## SbSc₂Se in #59
PET-MAD-S 1.6 (machine-learned potential) results
Hill-averaged shear modulus GH: 44.41 GPa
Young's modulus (Voigt–Reuss–Hill average): 111.7 GPa
Voigt-Reuss-Hill Poisson ratio ν_VRH: 0.257
longitudinal acoustic velocity (polycrystalline average): 5.137 km/s
transverse acoustic velocity vT in polycrystalline form: 2.938 km/s
ΘD (elastic): 339.5 K

## La8SiGe7 in Cm
DFT (PBEsol) results
formation energy: -0.85 eV/atom

## Rh₂Sr₃Zn in #167, Ca_Sr center, 1 of 12 replaced
HSE06 hybrid DFT results
density of electronic states g(E) within roughly 0.4 eV on either side of the Fermi level: 0.347 states/eV per atom

## Pb₂Pd in #140, (100) surface, 13.8 Å slab
r2SCAN meta-GGA results
density of electronic states g(E) within roughly 0.2 eV on either side of the Fermi level: 0.526 states/eV per atom

## tritin tetroxide (Sn₃O₄) in #55
DFT (PBEsol) results
volume: 15.9 Å³/atom

## Al₃FeTi₂ in #194
PBEsol+SOC results
net magnetic moment μ: 0.02 μB/atom

## Ti5Mo3 in P4/mmm, (110) surface, 4.5 Å film
DFT (PBEsol) results
density of electronic states g(E) within roughly 0.2 eV on either side of the Fermi level: 1.240 states/eV per atom

## AgAuH₆Rb₂ in #139, (100) surface, 8.7 Å slab
MS-PBEl results
E_vac − E_VBM: 4.75 eV

## Cl₂LiRb in #63, neutral Cl_Li center, 48-atom simulation cell
r2SCAN0 results
theoretical energy gap between occupied and unoccupied states: 4.158 eV

## Mo₂S₈TaZr in #25, W_Mo center (site 1 of 2), 1 of 4 replaced
r2SCAN+D3(BJ) results
density of electronic states g(E) within roughly 0.4 eV on either side of the Fermi level: 0.459 states/eV per atom

## AsIn₇P₆ in #160, Pb_In center (site 2 of 7), 1 of 21 replaced
r2SCAN+rVV10 results
remark: doubtful: it includes the strain energy of another functional's geometry
substitutional energy: 1.64 eV

## BaCaSn in #62, (001) surface, 4.8 Å slab
HSE06 hybrid DFT results
electron affinity (EA): 1.63 eV

## Mo₄S₄Se₆W, Sb_Se center (site 1 of 6) in a sheet, 1 of 12 replaced
DFT-LDA results
remark: doubtful
total spin moment per cell: 0.376 Bohr magnetons
largest atomic spin magnetic moment: 0.071 Bohr magnetons

## CoHf₃ in #63
r2SCAN meta-GGA results
calculated density: 12.91 g/cm³
mean distance to the closest neighbouring atom: 2.557 angstrom
a-axis lattice constant: 3.221 angstrom
unit-cell parameter b: 10.81 angstrom
lattice constant c: 8.779 angstrom
average nearest-neighbor distance around Hf (CN = 2): 2.566 angstrom

## Ag₂SrTe₂ in #139, As_Te center, 1 of 18 replaced
r2SCAN meta-GGA results
substitutional energy: 1.28 eV

## Fe₂NNiPt in #123, Ru_Fe center, 1 of 12 replaced
BEEF-vdW results
density of electronic states g(E) within roughly 0.4 eV on either side of the Fermi level: 0.899 states/eV per atom
spin polarisation of the electronic states near the Fermi level: -50.67 %
total spin moment per cell: 35.56 Bohr magnetons
largest atomic spin magnetic moment: 2.700 Bohr magnetons

## AgCoNbNi₃ in #160
DFT-LDA results
density of electronic states g(E) within roughly 0.4 eV on either side of the Fermi level: 0.855 states/eV per atom
Hill-averaged shear modulus GH: 113.0 GPa
Young's modulus (Voigt–Reuss–Hill average): 294.0 GPa
highest phonon frequency at q = 0 for the cell used in the calculation: 419.7 cm⁻¹
energy of mixing ΔE_mix (reference states: NbCo₄Ag and NbNi₄Ag, both in space group F4̄3m): 5.172 meV atom⁻¹
Voigt-Reuss-Hill Poisson ratio ν_VRH: 0.301

## LaCuHf2N4 in Cmcm
PET-OMAD-S (machine-learned potential) results
Hill-averaged shear modulus GH: 100.5 GPa
Young's modulus (Voigt–Reuss–Hill average): 255.3 GPa
Voigt-Reuss-Hill Poisson ratio ν_VRH: 0.270
longitudinal acoustic velocity (polycrystalline average): 5.572 km/s
transverse acoustic velocity vT in polycrystalline form: 3.130 km/s
ΘD (elastic): 447.4 K

## aluminum sulfide (Al₂S₃) in #109, Br_S center (3-fold site), 1 of 24 replaced
r2SCAN meta-GGA results
a-axis lattice constant: 6.766 angstrom
lattice constant c: 10.58 angstrom
mean dopant–neighbour distance over the 3 closest atoms: 2.587 angstrom
relative change in volume per atom: 0.658 %

## Fe₃Sn in #194, (101̄0) surface, 4.6 Å slab
DFT (PBEsol) results
surface energy γ: 1.37 J m⁻²

## MgPt₆Y in #123, neutral Pt_Mg center, 32-atom cell, μi = μi(pure element)
PET-OMat-S (machine-learned potential) results
formation energy: 2.48 eV

## I₂RbTl in #160, (112̄0) surface, 7.4 Å slab
DFT (PBEsol) results
surface energy γ: 0.16 J m⁻²

## LaY3In2 in Pmc21, (110) surface, 4.7 Å film
BEEF-vdW results
electron work function: 3.52 eV

## Co₃PdPt in #160
DFT-LDA results
density of electronic states g(E) within roughly 0.2 eV on either side of the Fermi level: 1.050 states/eV per atom
spin polarisation of the electronic states near the Fermi level: -67.01 %
largest atomic spin magnetic moment: 1.811 Bohr magnetons